Formula & Symmetry & Theory & Result \\
\hline
Ca4AuSn3 & P4/mmm & DFT-r2SCAN & mean Bader charge (Ca) 1.34 e; mean Bader charge (Au) -1.41 e; mean Bader charge (Sn) -1.32 e \\
KNaBeF$_4$ & P2$_1$/m & DFT-r2SCAN & mean Bader charge (K) 0.91 e; mean Bader charge (Na) 0.91 e; mean Bader charge (Be) 1.77 e; mean Bader charge (F) -0.90 e \\
Tl$_2$PtI$_4$Br$_2$ & C2/m & r2SCAN+rVV10 & mean Bader charge (Tl) 0.67 e; mean Bader charge (Pt) 0.31 e; mean Bader charge (I) -0.22 e; mean Bader charge (Br) -0.38 e \\
Ba3LaSn2O9 & P-3m1 & DFT-r2SCAN & mean Bader charge (Ba) 1.60 e; mean Bader charge (La) 2.08 e; mean Bader charge (Sn) 2.55 e; mean Bader charge (O) -1.33 e \\
LaRhPt$_4$ & Cmmm & DFT-r2SCAN & mean Bader charge (La) 1.77 e; mean Bader charge (Rh) -0.06 e; mean Bader charge (Pt) -0.43 e \\
Rb$_2$LiEuBr$_6$ & Fm$\bar{3}$m & r2SCAN+rVV10 & mean Bader charge (Rb) 0.89 e; mean Bader charge (Li) 0.91 e; mean Bader charge (Eu) 1.85 e; mean Bader charge (Br) -0.75 e \\
C$_{16}$H$_{16}$N$_4$O$_3$ & P$\bar{1}$ & r2SCAN+rVV10 & mean Bader charge (C) 0.32 e; mean Bader charge (H) 0.14 e; mean Bader charge (O) -1.23 e; mean Bader charge (N) -0.95 e \\
MgTa$_2$Ru$_3$ & P4/mmm & DFT-r2SCAN & mean Bader charge (Mg) 1.58 e; mean Bader charge (Ta) 1.33 e; mean Bader charge (Ru) -1.41 e \\